- rhombohedral rubidium hexafluoroarsenate(V) (RbAsF6) (R-3, rhombohedral), (11-20) surface plane, 3.9 Å thick film: RPBE E_vac − E_CBM 3.60 eV
- low cristobalite (silicon(IV) oxide), (001) surface plane, 7.0 Å thick film: PBE E_vac − E_CBM 4.55 eV; vs observed: SiO2 (phase not stated): electron affinity = 0.9 eV
- LiInS2, (11-20) film, about 8 Å thick (on the ordered crystal's own axes), with O for the outermost S: PBE+D4 E_vac − E_CBM 3.51 eV
- zinc-blende gallium(III) antimonide, (110) surface plane, 4.4 Å thick film: PBEsol E_vac − E_CBM 3.75 eV; vs observed: electron affinity = 4.06 eV (single crystal, (110) face, photoelectric threshold minus gap)
- trigonal ZrPI (P3m1, trigonal), two-dimensional crystal, 1 monolayer: r2SCAN+rVV10 (remark: doubtful) E_vac − E_CBM 4.84 eV
- orthorhombic diantimony tritelluride (Sb2Te3) (Pnma, orthorhombic), two-dimensional crystal, 1 monolayer: HSE06@PBE E_vac − E_CBM 3.83 eV
- monoclinic ordered Ge0.5Si0.5O2 (P2_1, monoclinic), (001) surface plane, 7.0 Å thick film: PW91 E_vac − E_CBM 5.17 eV
- BiSb3Te6, two-dimensional crystal: PBE E_vac − E_CBM 4.25 eV
- rhombohedral tungsten(IV) sulfide, two-dimensional crystal, 3L: r2SCAN+rVV10 (remark: doubtful) E_vac − E_CBM 3.94 eV
- Na3As-type trisodium phosphide, (0001) surface plane, 8.8 Å thick film: r²SCAN E_vac − E_CBM 1.78 eV
- InGaSSe (P3m1), sheet, 1 layer: optB88-vdW (remark: doubtful) E_vac − E_CBM 4.57 eV
- wurtzite Si0.5Ge0.5, (11-20) surface plane, H-terminated 7.9 Å slab: r²SCAN E_vac − E_CBM 2.94 eV
- monoclinic ordered W0.75Mo0.25S2 (Cm, monoclinic), two-dimensional crystal, 1 monolayer: PBE+D3(BJ) E_vac − E_CBM 3.88 eV
- monoclinic ordered GaAs0.5P0.5 (Cm, monoclinic), (010) surface plane, 17.6 Å thick film: HSE06@PBE E_vac − E_CBM 3.61 eV
- monoclinic TaNbO5 (Cm, monoclinic), (010) surface plane, 3.8 Å thick film: vdW-DF-C09 E_vac − E_CBM 3.91 eV
- rhombohedral zinc germanium dinitride (ZnGeN2) (R3m, rhombohedral), (11-20) surface plane, 9.7 Å thick film: HSE06+D3(BJ) E_vac − E_CBM 4.87 eV